formula & space group & method & directional harmonic mean hole mass ⟨1/m$_{h}$*⟩⁻¹ [m_e] & Voigt–Reuss–Hill shear modulus [GPa] & polycrystalline Young's modulus (Hill) [GPa] & Poisson's ratio (Hill) & polycrystalline P-wave velocity [km s⁻¹] \\
\hline
ordered Rb$_{0.5}$Na$_{0.5}$SbS$_2$ & C2 & GGA-PBEsol & 0.747 & 5.80 & 15.75 & 0.357 & 2.711 \\